Simulation summary

Formula, Space group, Case, Theory, Remark, Result
wurtzite GaN, -, "P_N-Mn_Ga pair, charge +2, spin 1, about C3v symmetry, nucleus: N with 1 Mn at 1.80 Å and 3 Ga at 2.02 to 2.04 Å, 1.8 Å from the atom with the most spin, mean of 3 alike", r2SCAN on HSE06 geometries, -, quadrupolar coupling constant C_Q for nitrogen-14 0.52 MHz; Voronoi atomic spin population ρ -0.030 electrons
C_i near the SiO2/4H-SiC(0001) and (000-1) interfaces (structure model 3), -, "a-SiO2 on 4H-SiC(000-1) (carbon face), 0.6 Å from interface 2 into the amorphous layer, 1 C + 1 O neighbours for q = +2, 1 C + 1 H + 1 O + 1 Si neighbours for q = -2", HSE06, one site in one model; this method missed its lab check, "isotropic HFCC (17O) of the atom with the largest spin population, charge state +1 -29.3 MHz"
a-InGaZnO (In:Ga:Zn = 5:1:3), -, "O atom (bonded to 2 In and 1 Ga; 2.61 Å from the defect) at an O vacancy holding one H (charge -1; as H on metal; the missing O was bonded to 4 In; nearest metals In at 1.8 Å, In at 1.9 Å, In at 2.1 Å, In at 2.8 Å and Ga at 3.7 Å)", r2SCAN, "such values missed their lab check; a learned potential made the glass; it may ionize in a larger cell; metals trap two of the electrons, and in HSE06 such forms are almost never as stable as charge +1", nuclear quadrupole coupling constant C_Q of ¹⁷O 5.74 MHz; asymmetry η_Q of the quadrupole coupling tensor 0.61
monoclinic ZrO2, P2_1/c, "Te_O defect, charge state +2, at the O site coordinated by 3 Zr at 2.05–2.16 Å", r2SCAN, -, O Bader charge averaged over 2 atoms located 2.9 Å from the center of the defect -1.35 e; Bader effective charge of an individual Zr atom at a distance of 3.3 Å from the defect center 2.57 e; O Bader charge averaged over 2 atoms located 3.4 Å from the center of the defect -1.33 e; Bader effective charge of an individual O atom at a distance of 3.5 Å from the defect center -1.30 e; Bader effective charge of an individual O atom at a distance of 3.6 Å from the defect center -1.35 e; Bader effective charge of an individual O atom at a distance of 4.3 Å from the defect center -1.33 e
CH3OH adsorbed on Mo(110) precovered with 1.1 PhMe per nm², -, 1.75 nm² cell, rev-vdW-DF2, -, total net Bader charge summed over the adsorbate atoms -0.06 e; ΔΦ_ads -0.28 eV; largest harmonic frequency of the adsorbed species 3395 1/cm
a-InGaO (In:Ga = 1:5), -, "Ga atom (with a share of the trapped electrons; neighbours O at 1.86, 1.88 and 1.91 Å; nearest metal Ga at 2.38 Å; 1.92 Å from the defect) at an O vacancy holding one H (charge -1; as H on metal; the missing O was bonded to 3 Ga; nearest metals Ga at 1.4 Å, Ga at 1.9 Å, Ga at 2.0 Å, Ga at 3.2 Å and Ga at 3.5 Å)", r2SCAN ΔSCF, "not checked against measurements; a learned potential made the glass; metals trap two of the electrons, and in HSE06 such forms are almost never as stable as charge +1; without the cell's charged background, about 0.2 eV higher per unit of positive charge", Ga 2p XPS binding energy shift vs. the mean over Ga atoms in the defect-free film -0.86 eV
α-cristobalite SiO2(101) surface with 4.9 single silanol groups/nm², -, "reaction In-O-H* + Ti(OMe)4 → In-O-Ti(OMe)3* + MeOH (next cycle's ligand exchange; following O-H* + InMe3 → O-InMe2* + CH4 and then O-InMe2* + H2O → O-InMe(OH)* + CH4 and then O-InMe(OH)* + H2O → O-In(OH)2* + CH4; the grafted In is bonded to one O and one OH of the surface), periodic cell with a 1.63 nm² cross section", r2SCAN+rVV10, the starting surface has a lower form; charges from the smooth valence density, Bader partial charge q of the H reaction center in the transition state 0.65 e; Bader partial charge q of the Ti reaction center in the transition state 2.25 e
Hf(NH3)I on the mixed hafnium/nitrogen-terminated HfN (100) surface, -, -, RPBE//rev-vdW-DF2, the same calculation in rev-vdW-DF2 missed its lab check, "formation energy taking Hf(s), HI(g), NH3(g) and H2(g) as the reference states -1.18 eV"
MgF2, P4_2/mnm, "rutile-type structure, shear on (110) along [001], other stresses relaxed", RPBE, not checked against measurements, γ_eng at τ_peak 23.4 %
I adsorbed on the Ir(111) surface with 1.9 preadsorbed EtCp ligands per nm², -, simulation cell of 1.61 nm² in the surface plane, rev-vdW-DF2, this method missed its lab check on clean surfaces, chemisorption or physisorption energy (negative if bound) -2.88 eV
the gas-phase insertion CrO2Cl2 + SiF2 → CrO2(SiClF2)Cl, -, -, ωB97X-D3(BJ), "a species has a lower, rearranged form", Cr–Cl distance in the product (broken bond) 3.58 Å; Mayer bond order (MBO) of the cleaved Cr–Cl bond in the product 0.04; newly formed Cr–Si bond distance in the product 2.36 Å; MBO(Cr–Si) for the new bond in the product 0.80; newly formed Si–Cl bond distance in the product 2.01 Å; MBO(Si–Cl) for the new bond in the product 1.26
a-InZnO (In:Zn = 1:5), -, "O atom (bonded to 1 In and 3 Zn; 2.65 Å from the defect) at an O vacancy holding one H (charge -1; as H on metal; the missing O was bonded to 1 In and 3 Zn; nearest metals Zn at 1.8 Å, Zn at 2.0 Å, Zn at 2.2 Å, In at 2.7 Å and Zn at 3.0 Å)", HSE06 on r2SCAN geometries, "such values missed their lab check; a learned potential made the glass; it may ionize in a larger cell; metals trap two of the electrons, and in HSE06 such forms are almost never as stable as charge +1; includes a lasting rearrangement of the glass", nuclear quadrupole coupling constant C_Q of ¹⁷O 1.32 MHz
"SiMe3Cl adsorbed on Si(100)-(2×1), with one Br on each dimer atom", -, "coverage 0.85 per nm², intact", HSE06-D3//r2SCAN+rVV10, not checked against measurements, "E_slab+ads − E_slab − E_ads,free -0.41 eV"
near-interface Si dangling bond with one Ge and two Si back-bonds at SiO2-covered Si0.5Ge0.5(001) strained to Si, -, "0.8 Å into the Si0.5Ge0.5 from interface 2, total charge 0, reaction: Si• + NH3 → Si-NH2 + H", RPBE, "one path at one site in one model; the bonds that change differ from those named; the released atom ends up bonded, not free; not checked against measurements", apparent activation energy relative to the separated neutral dangling bond and gas-phase NH3 1.86 eV; E_FS relative to neutral DB + NH3(g) 1.13 eV
5-layer stack of BN in Ab Bc Ca Bc Ca stacking, -, "atomic planes listed from the bottom, A/B/C for anions and a/b/c for cations", optB86b-vdW, not checked against measurements; this method probably binds layers somewhat too strongly, interlayer binding energy per interface 25.54 meV/Å^2
substitutional Co on Si sites at the (113) twin boundary of C54-TiSi2, -, "substituting on the most compressed Si site, one solute atom per 0.72 nm², with a the shortest axis and c the longest", r2SCAN, not checked against measurements, segregation energy from substitutional solution in the TiSi2 bulk (negative when the solute is bound) -1.22 eV
wurtzite ZnO, P6_3mc, "Te_O defect, net spin moment: 0 μB for charge +2, 1 μB for charge +1", HSE06, -, mass-weighted structural difference ΔQ = (Σ m_i ΔR_i²)^½ between charge states +2 and +1 7.85 amu^½ Å; maximum ionic displacement between the +2 and +1 charge states 0.84 Å
hydroxyl-covered (0001) face of alpha-Al2O3 with 15.3 bridged OH groups/nm², -, "band of the O-H stretch of hydrogen-bonded OH bonded to two Al (2 modes per cell) at the reacting site before the step O-H* + HfBr4 → O-HfBr3* + HBr, lateral cell size 1.4 nm²", rev-vdW-DF2, such values missed their lab check in r2SCAN+rVV10, intensity-weighted mean harmonic frequency 3428 1/cm
the reactant complex of the gas-phase abstraction Al(CH3)2Cl + GeH3 → Al(CH3)2 + GeH3Cl, -, doublet, r2SCAN-D4//ωB97X-D3(BJ), not checked against measurements, enthalpy relative to the separated reactants at 298 K -35.1 kJ/mol
adsorbate-free W(110), -, "band of the symmetric W-C stretch of C bonded to O and three W (mixed with the skeletal bend at C bonded to O and three W; one mode per cell) at the reacting site after the step Ru(dmbd)(CO)3 → Ru(dmbd)(CO)2* + CO* (dmbd = 2,3-dimethylbutadiene), lateral cell size 1.1 nm²", PBEsol, not checked against measurements; the product may have lower forms, IR intensity per cell with the field normal to the surface 0.2 km/mol
InGaZnO4, P2/m, "Si on Ga's site next to interstitial F, with its cations ordered, net spin 1 μB at charge +1 and 0 μB at charge 0, in a metastable form at charge 0", r2SCAN, the same atoms are lower as another defect; one charge would lose its carrier to a band, mass-weighted structural difference ΔQ = (Σ m_i ΔR_i²)^½ between charge states +1 and 0 7.60 amu^½ Å; maximum ionic displacement between the +1 and 0 charge states 0.78 Å
Janus WSSe homobilayer with atomic sequence S-W-Se-Se-W-S and stacking sequence AbA BcB from bottom to top, -, "out-of-plane pressure of 4 GPa, stacking labeled bottom to top, anions in uppercase", optB86b-vdW, not checked against measurements, E_VBM − E_vac (top side) -5.710 eV; conduction band edge with respect to the vacuum level above the slab -4.440 eV
diamond-cubic Ge, Fd-3m, "Bi on Ge's site next to interstitial O, net spin 1 μB at charge 0 and 0 μB at charge -1", HSE06, one charge is never the lowest (negative U); the pair isn't bound at some charges; such values missed their lab check, "PL FWHM (0 K, hole capture, initial charge -1) 0.09 eV"
a-InGaZnO (In:Ga:Zn = 4:1:1), -, "O atom (bonded to 2 In and 1 Zn; 2.50 Å from the defect) at interstitial H (charge +1; as a hydroxyl; nearest metals Zn at 2.3 Å, Ga at 2.5 Å, In at 2.6 Å, In at 3.4 Å and In at 3.4 Å)", r2SCAN, such values missed their lab check; a learned potential made the glass; includes a lasting rearrangement of the glass, nuclear quadrupole coupling constant C_Q of ¹⁷O 3.81 MHz; asymmetry η_Q of the quadrupole coupling tensor 0.61
"first transition state in the aqueous cleavage of the Zn-O bond of Zn(OH)(H2O)2-OSn(OH)3 (a cluster model of an oxide of In, Ga, Zn or Sn, such as IGZO or ITO) by H2O2 (keeping its O-O bond)", -, "3 further explicit waters, etchant at 1 mol/L, a path on which the metal first binds the new group; at this point: Zn-O forms", B3LYP-D4/C-PCM, -, imaginary frequency magnitude 73 1/cm
reaction SiH3Cl* → SiH3* + Cl* on Si-terminated PtSi(011) (axes b < a < c) precovered with 3.8 CH3 per nm², -, simulation cell of 1.58 nm² in the surface plane, harmonic transition-state theory on RPBE//rev-vdW-DF2, "the reactant is unbound in this method, so this means little", log10 k_f(200 °C) in s⁻¹ 3.0; log10 k_f(300 °C) in s⁻¹ 4.5; log10 k_f(400 °C) in s⁻¹ 5.6
a-InGaZnO (In:Ga:Zn = 10:1:1), -, "In atom (bonded to 5 O; 3.78 Å from the defect) at an O vacancy with one H 2.1 Å away (charge -1; as H on metal; the missing O was bonded to 3 In and 1 Zn; the metals nearest to the vacant site are In at 1.6 Å, In at 1.8 Å, Zn at 2.4 Å, In at 2.8 Å and In at 3.5 Å)", r2SCAN, "not checked against measurements; a learned potential made the glass; it may ionize in a larger cell; metals trap two of the electrons, and in HSE06 such forms are almost never as stable as charge +1; without the cell's charged background, about 0.2 eV higher per unit of positive charge; with the core hole its sign may differ", initial-state chemical shift of the In 1s binding energy from its mean in the defect-free film 0.19 eV; initial-state In 1s core-level binding energy shift relative to the same atom in the defect-free structure 0.07 eV
gas-phase ligand exchange MgCp2 + AlH3 → MgHCp + AlH2Cp, -, -, collision-limit rate theory on PBE0-D3(BJ)//ωB97X-D3(BJ), "not checked against measurements; no saddle was found, and the real rate may be far lower", log10 of an upper limit on the rate constant (cm³ molecule⁻¹ s⁻¹) at 100 °C in the high-pressure limit -14.9; log10 of an upper limit on the rate constant (cm³ molecule⁻¹ s⁻¹) at 200 °C in the high-pressure limit -13.3; log10 of an upper limit on the rate constant (cm³ molecule⁻¹ s⁻¹) at 300 °C in the high-pressure limit -12.2; log10 of an upper limit on the rate constant (cm³ molecule⁻¹ s⁻¹) at 400 °C in the high-pressure limit -11.4
hexagonal La2O3, P-3m1, "Ge_La defect, charge 0, spin 1/2, about C3v symmetry, nucleus: Ge with 4 O at 1.89 to 1.93 Å, part of the defect and with the most spin", PBEsol on HSE06 geometries, this charge is never the stable one; the isotropic part lacks core polarization, isotropic ⁷³Ge hyperfine constant -660 MHz; uniaxial part (A∥ − A_iso)/2 of the Ge-73 hyperfine tensor -9.65 MHz
the gas-phase dissociative electron attachment e⁻ + Pt(OH)(hfac) → Pt(hfac) + OH⁻, -, hfac: hexafluoroacetylacetonato, r2SCAN-D4//ωB97X-D3(BJ), not checked against measurements, thermodynamic threshold energy at 0 K 2.05 eV
SiO2 on Si(001), -, "Si dangling bond (backed by three Si, a centre of the Pb family) near the interface, 0.9 Å into the Si from interface 1, total charge -1, reaction: Si-H + H in a bond of the channel → bare Si + H2", r2SCAN + transition-state theory with a kT/h prefactor, one path at one site in one model; the bonds that change differ from those named; the reactants have a lower arrangement; the same calculation in HSE06 missed its lab check, base-10 logarithm of the zero-point-corrected forward rate in s⁻¹ at 125 °C 9.9; base-10 logarithm of the zero-point-corrected forward rate in s⁻¹ at 400 °C 11.4
a-InGaZnO (In:Ga:Zn = 2:3:1), -, "In atom (bonded to 7 O; to 6 O without the defect; 3.23 Å from the defect) at interstitial H (charge -1; as a hydroxyl; nearest metals Ga at 2.5 Å, In at 2.6 Å, In at 2.7 Å, In at 3.0 Å and In at 3.2 Å)", LAK on r2SCAN geometries, "such values missed their lab check, which had only other elements; a learned potential made the glass; it may ionize in a larger cell; metals trap two of the electrons, and in HSE06 such forms are almost never as stable as charge +1; the sign means little, as η is near 1", indium-115 quadrupolar coupling C_Q 199 MHz